DFT results

| compound | space group | case | observed | functional | remark | result |
|---|---|---|---|---|---|---|
| metatelluric acid | P2<sub>1</sub>2<sub>1</sub>2<sub>1</sub>, no. 19 | - | - | r2SCAN+D3(BJ) | doubtful | hole mass (harmonic mean over directions) 5.384 m_e |
| NaLiNb<sub>2</sub>O<sub>6</sub> | R3, no. 146 | - | - | r²SCAN | - | calculated smallest direct gap 3.652 eV |
| Co<sub>3</sub>PdGeSi<sub>3</sub> | Pm, no. 6 | - | - | revPBE | - | volume 13.2 Å³ per atom |
| In<sub>6</sub>PAs<sub>5</sub> | P3m1, no. 156 | - | - | MACE-MPA-0 (machine-learned potential) | without LO-TO splitting | highest zone-center phonon frequency 304 cm⁻¹ |
| Ge<sub>2</sub>TiZrO<sub>6</sub> | P4/mmm, no. 123 | - | - | SevenNet-l3i5 (machine-learned potential) | - | shear modulus (Hill average) 61.62 GPa; Young's modulus (Hill average) 164.8 GPa; elastic constant C11 258.6 GPa; elastic constant C12 161.0 GPa; elastic constant C13 94.91 GPa; elastic constant C33 297.1 GPa |
| 6H-zinc sulfide | - | initialized in form 1 of P63mc | ZnS (F-43m): formation enthalpy -205.98 kJ/mol (298 K, more stable of two crystalline forms) | r²SCAN | - | formation energy -0.98 eV per atom |
| B<sub>2</sub>NP | C2/m, no. 12 | - | - | rev-vdW-DF2 | - | volume 12.2 Å³ per atom |
| cubic CsGeI3 | Pm-3m | - | - | GGA-PBEsol | doubtful: the gap is so narrow that the bands may be inverted | hole mass (harmonic mean over directions) 0.029 m_e |
| NbRh | Pmma, no. 51 | under uniaxial strain of -1% in the [010] direction | unstrained NbRh (B19, Pmma): band gap 0 eV (a metal, no gap) | GGA-PBE | - | calculated band gap 0.00 eV |
| K<sub>2</sub>TlAlBr<sub>6</sub> | Fm-3m, no. 225 | - | - | GGA-PBEsol | - | density 3.832 g/cm³; mean distance to the nearest neighbour 2.841 Å; lattice constant a 11.10 Å; mean distance from the Al site to its 6 nearest neighbours 2.498 Å |
| TiGeO<sub>4</sub> | Pmmm, no. 47 | under uniaxial strain of +1% in the [100] direction | - | PW91 | - | calculated smallest direct gap 1.254 eV |
| Au2MnBa | P4/mmm, No. 123 | +1% (110) biaxial strain, out-of-plane dimension fixed | - | GGA-PBE | - | density of states within about 0.2 eV of the Fermi level 0.658 states/eV per atom; mean Fermi velocity 4.901 10⁵ m/s; spin polarisation near the Fermi level -42.38 %; largest spin moment on one atom 4.216 μB |
| PdSeS | Pca2<sub>1</sub>, no. 29 | - | - | rev-vdW-DF2 | - | bulk modulus 42 GPa |
| MnCoSSe | - | sheet | - | GGA-PBEsol | - | mean distance to the nearest neighbour 2.183 Å; height between the outermost atoms 2.594 Å; lattice constant a 3.587 Å; lattice constant b 3.609 Å; mean distance from the Co site to its 8 nearest neighbours 2.382 Å |
| elpasolite Cs2LiLaCl6 | Fm-3m | at 3 GPa | - | PBEsol+D3(BJ) | - | lowest optical phonon at the zone centre (negative if imaginary) 26.07 cm⁻¹ |
| CuPt-ordered InGaP2 | R3m | +1.5% biaxial strain in the (0001) plane, other dimensions held | - | GGA-PBEsol | - | hole mass (harmonic mean over directions) 0.115 m_e |
| Mg<sub>2</sub>Cd<sub>2</sub>HgSe<sub>5</sub> | P3m1, no. 156 | ε<sub>biax</sub> = +3% in the (11-20) plane | - | MACE-MPA-0 (machine-learned potential) | - | volume 30.1 Å³ per atom |
| GaAl<sub>2</sub>PAs<sub>2</sub> | P3m1, no. 156 | under 1.5 GPa | - | PET-OMAD-S (machine-learned potential) | - | volume 21.5 Å³ per atom |
| MnMoP<sub>2</sub> | P-6m2, no. 187 | under 3 GPa | - | GGA-PBEsol | - | lattice constant a 3.182 Å; lattice constant c 11.75 Å; density 6.859 g/cm³; mean distance to the nearest neighbour 2.316 Å |
| InS | - | sheet, -2.4% uniaxial strain along a shortest lattice vector | - | r²SCAN | - | ionization potential 6.72 eV |
| InBNAs | R3m, no. 160 | - | - | MACE-MPA-0 (machine-learned potential) | without LO-TO splitting | highest zone-center phonon frequency 559 cm⁻¹ |
| BiMnO3 | R3m | - | - | PET-OMat-S (machine-learned potential) | - | volume 13.3 Å³ per atom |
| MoRe<sub>3</sub> | P-6m2, no. 187 | - | - | GGA-PBEsol | - | formation energy 0.12 eV per atom |
| Ta2CoC2 | P4/mnc | - | - | GGA-PBE | - | formation energy 0.02 eV per atom |